## CeZnSn in P6_3/mmc, #194
r2SCAN results
net spin moment: 0.00 μB/atom

## CeY2Pb7 in Cmmm
r2SCAN results
net spin moment: 0.10 μB/atom

## CsCeNiS3 in Cmcm, #63
r²SCAN+rVV10 results
net spin moment: 0.00 μB/atom

## LiBaPuTe3 in Cmcm, #63
r²SCAN+rVV10 results
net spin moment: 0.00 μB/atom

## RaRuF6 in R-3m, #166
r2SCAN results
net spin moment: 0.00 μB/atom

## Ni14AlSb in P4/mmm, #123
r2SCAN results
net spin moment: 0.48 μB/atom

## KAgCuCl5 in C2/c
r²SCAN+U+rVV10 results
net spin moment: 0.00 μB/atom

## MnTa2NbS8 in Pmm2, #25
r²SCAN+rVV10 results
net spin moment: 0.00 μB/atom

## Hf3V2Al6 in Pmmn, #59
r2SCAN results
net spin moment: 0.00 μB/atom

## SrLaMg2Co in P4/mmm
r2SCAN results
net spin moment: 0.00 μB/atom

## ScMn2Pt3 in C2/m, #12
r2SCAN results
net spin moment: 0.00 μB/atom

## PbGdAgTe3 in P21/m
r²SCAN+rVV10 results
net spin moment: 0.00 μB/atom

## K3PoS2 in P-62m, #189
r²SCAN+rVV10 results
net spin moment: 0.02 μB/atom

## MnTi5Se10 in P-1, #2
r2SCAN results
net spin moment: 0.00 μB/atom

## Nb2NiPd9 in P4/mmm, #123
r2SCAN results
net spin moment: 0.00 μB/atom

## CoNi3 in R-3m, #166
r2SCAN results
net spin moment: 0.99 μB/atom
measured: Co0.25Ni0.75 (alloy, Fm-3m): saturation moment per atom = 0.89 μB

## Sr2CuPoO6 in I4/m, #87
r2SCAN results
net spin moment: 0.10 μB/atom

## VW4O12 in Fmmm, #69
r²SCAN+U results
net spin moment: 0.00 μB/atom

## Sr2MnPt7P3 in I-4m2, #119
r2SCAN results
net spin moment: 0.37 μB/atom

## CsCoPuSe3 in Cmcm, #63
r²SCAN+rVV10 results
net spin moment: 0.00 μB/atom

## Ag3PbBr2F6 in C2/m, #12
r2SCAN results
net spin moment: 0.07 μB/atom

## Rb3KMn2Cl8 in P-3m1
r²SCAN+U+rVV10 results
net spin moment: 0.00 μB/atom

## Ni4Ta2O9 in P-3c1
r²SCAN+U results
net spin moment: 0.00 μB/atom

## Tl2Mn2SbSe6 in C2/m, #12
r²SCAN+rVV10 results
net spin moment: 0.64 μB/atom

## Sc2V3Si4 in P4_12_12, #92
r2SCAN results
net spin moment: 0.00 μB/atom

## K2PbCuCl6 in P2_1/c, #14
r²SCAN+U+rVV10 results
net spin moment: 0.00 μB/atom

## K4W2OCl10 in I4/mmm, #139
r²SCAN+U+rVV10 results
net spin moment: 0.00 μB/atom

## Mn2Ir5SiB2 in P4/mbm, #127
r2SCAN results
net spin moment: 0.00 μB/atom

## Li4Pa3PuSe8 in R-3m
r2SCAN results
net spin moment: 0.00 μB/atom

## Sr3TaO6 in P2_1/c, #14
r2SCAN results
net spin moment: 0.10 μB/atom

## NiPaU2S5 in Cmc21
r2SCAN results
net spin moment: 0.75 μB/atom

## NbMo2Fe9 in R-3m, #166
r2SCAN results
net spin moment: 1.78 μB/atom